Calculated properties

BiInO₃ (Pnma), (001) facet, t_film = 8.4 Å by DFT (PBEsol) -> E_vac − E_VBM 5.34 eV
In3Al2N4As (R3m), (11-20) surface, 3.5 Å film by hybrid DFT (HSE06) -> E_vac − E_VBM 6.07 eV
RbCaSb, (100) film, about 11 Å thick by HSEsol -> E_vac − E_VBM 3.61 eV
InGaSb₂ (Pmn2₁), (010) facet, t_film = 18.0 Å by hybrid DFT (HSE06) -> E_vac − E_VBM 4.73 eV
InGaPAs (Pmm2), (010) facet, t_film = 14.2 Å by DFT (r2SCAN) -> E_vac − E_VBM 5.08 eV
vacancy-ordered double perovskite Cs2TeBr6 (Fm-3m), (111) surface, 12.6 Å film by hybrid DFT (HSE06) -> E_vac − E_VBM 6.41 eV
SrPO₃F (P2₁/c), (001) facet, t_film = 10.3 Å by hybrid DFT (HSE06) -> E_vac − E_VBM 7.93 eV
Ba₂InO₃Br (P4/nmm), (100) facet, t_film = 8.5 Å by N12-SX -> E_vac − E_VBM 5.50 eV
K₂CdGeSe₄ (I4̄2m), (100) facet, t_film = 11.9 Å by DFT (r2SCAN) -> E_vac − E_VBM 5.91 eV
K2PtAs2 (Cmcm), (100) surface, 6.3 Å film by HISS -> E_vac − E_VBM 2.17 eV
ScIn₂N₃ (Immm), (010) facet, t_film = 9.3 Å by DFT (PBEsol) -> E_vac − E_VBM 4.23 eV
ZrTaN₃ (Pnma), (100) facet, t_film = 8.6 Å by hybrid DFT (HSE06) -> E_vac − E_VBM 6.03 eV
m-ZrO₂, (110) facet, t_film = 7.3 Å by DFT (PBEsol) -> E_vac − E_VBM 6.06 eV
Mg₈SiSn₃ (Pm3̄m), (111) facet, t_film = 3.8 Å by hybrid DFT (HSE06) -> E_vac − E_VBM 3.84 eV
CsNa₂F₃ (Immm), (010) facet, t_film = 6.9 Å by HSE12s -> E_vac − E_VBM 7.67 eV
CdI2-type CaI2 (P-3m1), sheet, 2 layers by rVV10 -> E_vac − E_VBM 6.69 eV